Calculated properties

Calculations on GaAl3P4 (Pmn21) with the study of doping limits (r²SCAN, against HSE06's band edges) yield a Fermi-level limit for hole doping, measured upward from the top of the valence band of -0.41 eV, an n-type doping limit below the conduction band minimum of -0.52 eV and a larger of the n-type and p-type doping limits of -0.41 eV.
With r²SCAN+rVV10, we obtain for tetragonal Zn5SeS4 (I-4) a mean atomic volume of 20 Å3/atom.
With r2SCAN meta-GGA, we obtain for CrZr2VN4 (R-3m) a largest site-resolved magnetic moment of 2.19 Bohr magnetons, a magnetization of 0.00 T, a magnitude of the spin polarisation P at the Fermi energy of 0.00 % and a FM stabilisation energy against the most favourable competing order of -74 meV per magnetic atom.
With r²SCAN+rVV10, we obtain for tetragonal Ti2O3S (P4/nmm) a mean atomic volume of 11 Å3/atom.
Calculations on trigonal Pt2In3(01-11) surface (P-3m1) with r2SCAN meta-GGA yield an electron work function of 4.3 eV.
With r2SCAN meta-GGA, we obtain for Hf5Si3 (I4/mcm) a lowest E_f (antisite pair) of 3.35 eV.
Calculations on orthorhombic Sc2CoGa(111) surface (Amm2) with r2SCAN meta-GGA yield a surface energy σ of 1.3 J m-2.
With HSE06 hybrid DFT, we obtain for orthorhombic NaCuHgHfO4 (Pbcm) a mean atomic volume of 15 Å3/atom.
Calculations on cubic AgHF2 (Pa-3) with r2SCAN meta-GGA yield a mean atomic volume of 13 Å3/atom.
Calculations on wolframite-type FeWO4 with r²SCAN+U yield an OER overpotential of 1.24 V, a reaction Gibbs energy ΔG of the OH-to-O step of 2.47 eV and an OH adsorption free energy of 0.78 eV.
Calculations on PtB (P63/mmc) with r2SCAN meta-GGA yield a magnetic moment per atom of 0.0 Bohr magnetons per atom.
With r2SCAN meta-GGA, we obtain for PbScIn9Hf(BO3)12 (P3) a magnetic moment per atom of 0.0 Bohr magnetons per atom.
Calculations on monoclinic RhIr3Ge4(011) surface (Pm) with RPBE yield an E_ad of H using RPBE of -0.38 eV, an E_ad of S using RPBE of -0.79 eV and a RPBE adsorption energy difference E_ads(H) − E_ads(S) of 0.41 eV.
Calculations on Ti15SiO32 (P1) with r²SCAN+U yield a bulk modulus B of 198 GPa.
Calculations on rhombohedral K2CaHgF6 (R3) with r2SCAN meta-GGA yield a magnetic moment per atom of 0.0 Bohr magnetons per atom.
With r2SCAN meta-GGA, we obtain for tetragonal SnGe3 (P-4m2) an enthalpy of formation of 0.0 eV per atom.